Computed values

formula  space group  method  result
cubic InHgF3  Pm-3m  HSE06 hybrid DFT  computed Eg^dir 4.159 eV
Pt5Mg  P4/mmm  HSE12  density of electronic states g(E) within roughly 0.2 eV on either side of the Fermi level 0.722 states/eV per atom
cubic Pt7Sn  Fm-3m  HSE12s  bulk modulus B 249 GPa
Zn3Ga2O6  R3m  DFT-LDA  hole effective mass (harmonic mean over directions) 0.942 m_0